Simulation summary

Crystal & System & Theory & Remark & Result \\
\hline
bare (0001) face of ruthenium & reaction Ru(tmm)(CO)3 → C7H5O3Ru* + H* (by C-H scission; Ru(tmm)(CO)3 = tricarbonyl(trimethylenemethane)ruthenium) at a full inhibitor layer of HCOOH (bound by HCOOH → CHO2* + ½ H2; 7.6 per nm²), less one molecule per cell,, surface cell area 1.57 nm², p = 10 Pa & transition-state theory on r2SCAN+rVV10 & not checked against measurements; an unconfirmed saddle; the inhibitors move aside, over an unknown barrier; with estimated vibrations & activation energy for reaction out of the adsorbed state from the Arrhenius equation at 250 °C 1.80 eV; log10 of the pre-exponential factor for the reaction from the adsorbed state in s⁻¹ at 250 °C 13.1; log10 of the first-order rate constant for reaction of the adsorbed species, in s⁻¹, at 250 °C -4.2; log10 of the backward rate constant (s⁻¹) at 250 °C 10.7; log10 of the fraction of impinging molecules that react at 250 °C -14.1 \\
Si(100)-(2×1) with Cl-Si-Si-Cl surface dimers (one Cl per dimer atom) & reaction Cl* + SiH3Cl → H* + SiH2Cl2, surface cell area 1.18 nm², p = 10 Pa & transition-state theory on ωB97M-V//r2SCAN+rVV10 & r2SCAN+rVV10 missed its lab check on sticking probabilities & activation energy for reaction out of the adsorbed state from the Arrhenius equation at 250 °C 1.52 eV; log10 of the first-order rate constant for reaction of the adsorbed species, in s⁻¹, at 250 °C -3.5; log10 of the backward rate constant (s⁻¹) at 250 °C -4.6; log10 of the fraction of impinging molecules that react at 250 °C -17.1 \\
a-SiO$_2$ (4.1 OH/nm²) & reaction O-H* + SiMe3(NEt2) → O-SiMe3* + HNEt2 (SiMe3(NEt2) = (diethylamino)trimethylsilane), surface cell area 1.45 nm², p = 10 Pa & transition-state theory on ωB97M-V//r2SCAN+rVV10 & r2SCAN+rVV10 missed its lab check on sticking probabilities; one patch of a glass that a learned potential made; the adsorbed and transition states count from slightly different forms of the surface; the reference surface relaxed to a lower form; the slab has a lower form & activation energy for reaction out of the adsorbed state from the Arrhenius equation at 250 °C 0.43 eV; log10 of the first-order rate constant for reaction of the adsorbed species, in s⁻¹, at 250 °C 7.6 \\
bare (110) face of tungsten & reaction Mo(PhEt)2 → C16H19Mo* + H* (by C-H scission; Mo(PhEt)2 = bis(ethylbenzene)molybdenum) at a full inhibitor layer of butanethiol (bound by BuSH → C4H9* + S* + ½ H2; 2.7 per nm²), less one molecule per cell,, surface cell area 1.48 nm², p = 10 Pa & transition-state theory on optB88-vdW//r2SCAN+rVV10 & not checked against measurements; with estimated vibrations & activation energy for reaction out of the adsorbed state from the Arrhenius equation at 250 °C 0.12 eV; log10 of the first-order rate constant for reaction of the adsorbed species, in s⁻¹, at 250 °C 10.5; log10 of the backward rate constant (s⁻¹) at 250 °C 4.7 \\
a-Al$_2$O$_3$ (7.2 OH/nm²) & reaction [C5H7O2]* + Ru(tmm)(CO)3 → [C5H7O2]Ru(tmm)(CO)2* + CO (Ru(tmm)(CO)3 = tricarbonyl(trimethylenemethane)ruthenium) at a full inhibitor layer of acetylacetone (enol) (bound by Hacac + OH* → C5H7O2* + H2O; 3.6 per nm²), less one molecule per cell,, surface cell area 1.11 nm², p = 10 Pa & transition-state theory on r2SCAN+rVV10 & not checked against measurements; an unconfirmed saddle; one patch of a glass that a learned potential made; the slab has a lower form; with estimated vibrations & activation energy for reaction out of the adsorbed state from the Arrhenius equation at 250 °C 1.86 eV; log10 of the pre-exponential factor for the reaction from the adsorbed state in s⁻¹ at 250 °C 12.0; log10 of the first-order rate constant for reaction of the adsorbed species, in s⁻¹, at 250 °C -6.0; log10 of the backward rate constant (s⁻¹) at 250 °C 5.7; log10 of the fraction of impinging molecules that react at 250 °C -20.2 \\
a-HfO$_2$ (6.7 OH/nm²) & reaction [C4H9S]* + MoCl5 → Cl* + [C4H9S]MoCl4 at a full inhibitor layer of butanethiol (bound by BuSH + OH* → C4H9S* + H2O; 3.3 per nm²), surface cell area 1.19 nm², p = 10 Pa & transition-state theory on rev-vdW-DF2//r2SCAN+rVV10 & not checked against measurements; an unconfirmed saddle; one patch of a glass that a learned potential made; with estimated vibrations & activation energy for reaction out of the adsorbed state from the Arrhenius equation at 400 °C 0.46 eV; log10 of the first-order rate constant for reaction of the adsorbed species, in s⁻¹, at 400 °C 9.7; log10 of the fraction of impinging molecules that react at 400 °C -0.1 \\
amorphous TiO2 with 4.1 OH per nm² & reaction C2H5O* + H2 → EtOH + H* at a full inhibitor layer of ethanol (bound by EtOH + OH* → C2H5O* + H2O; 4.1 per nm²), 1.46 nm² cell, gas at 10 Pa & transition-state theory on r2SCAN+rVV10 & this method missed its lab check on layers' densities and losses; one patch of a glass that a learned potential made & activation energy for reaction out of the adsorbed state from the Arrhenius equation at 250 °C 1.32 eV; log10 of the pre-exponential factor for the reaction from the adsorbed state in s⁻¹ at 250 °C 10.0; log10 of the first-order rate constant for reaction of the adsorbed species, in s⁻¹, at 250 °C -2.7; log10 of the backward rate constant (s⁻¹) at 250 °C 12.0; log10 of the fraction of impinging molecules that react at 250 °C -15.5 \\
non-crystalline Si$_3$N$_4$ with 4.3 surface NH$_2$ and 4.3 surface NH per square nanometer & reaction Ru(PhEt)(Et-chd) → Ru(PhEt)* + Et-chd (Ru(PhEt)(Et-chd) = (1-ethyl-1,4-cyclohexadiene)(ethylbenzene)ruthenium), surface cell area 1.16 nm², p = 10 Pa & transition-state theory on HSE06-D3(BJ)//r2SCAN+rVV10 & r2SCAN+rVV10 missed its lab check on sticking probabilities; a lower path may exist; an approximate top, which may be no true saddle; crowded by its periodic images; its edge-sharing tetrahedra may be unusually reactive; one patch of a glass that a learned potential made; the slab has a lower form & activation energy for reaction out of the adsorbed state from the Arrhenius equation at 250 °C 1.97 eV; log10 of the first-order rate constant for reaction of the adsorbed species, in s⁻¹, at 250 °C -3.9 \\
bare (111) face of copper & reaction SiH2(NEt2)2 → SiH(NEt2)2* + H* (SiH2(NEt2)2 = bis(diethylamino)silane), surface cell area 1.48 nm², p = 10 Pa & transition-state theory on optB88-vdW//r2SCAN+rVV10 & r2SCAN+rVV10 missed its lab check on sticking probabilities & activation energy for reaction out of the adsorbed state from the Arrhenius equation at 250 °C 0.08 eV; log10 of the first-order rate constant for reaction of the adsorbed species, in s⁻¹, at 250 °C 12.6; log10 of the backward rate constant (s⁻¹) at 250 °C 9.5; log10 of the fraction of impinging molecules that react at 250 °C 0.0 \\
bare (110) face of molybdenum & reaction [C4H10N]* + MoCl5 → Cl* + [C4H10N]MoCl4* at a full inhibitor layer of butylamine (bound by BuNH2 → C4H10N* + ½ H2; 5.9 per nm²), less one molecule per cell,, surface cell area 1.54 nm², p = 10 Pa & transition-state theory on r2SCAN+rVV10 & not checked against measurements; from a constrained structure, not a true saddle; the adsorbed precursor is ionized, so this holds only at about one per cell; the top may be a constrained point on the way into the layer; with estimated vibrations & activation energy for reaction out of the adsorbed state from the Arrhenius equation at 400 °C 0.43 eV; log10 of the pre-exponential factor for the reaction from the adsorbed state in s⁻¹ at 400 °C 12.2; log10 of the first-order rate constant for reaction of the adsorbed species, in s⁻¹, at 400 °C 9.0 \\
clean TiN(100) & reaction RuCp2 → C10H9Ru* + H* (by C-H scission, with the H going to the surface's N; RuCp2 = bis(cyclopentadienyl)ruthenium) at a full inhibitor layer of pyridine (bound by pyridine → C5H4N* + ½ H2; 4.5 per nm²), surface cell area 1.78 nm², p = 10 Pa & transition-state theory on optB88-vdW//r2SCAN+rVV10 & not checked against measurements; from a constrained structure, not a true saddle; with estimated vibrations & activation energy for reaction out of the adsorbed state from the Arrhenius equation at 250 °C 4.04 eV; log10 of the first-order rate constant for reaction of the adsorbed species, in s⁻¹, at 250 °C -26.2; log10 of the fraction of impinging molecules that react at 250 °C -36.4 \\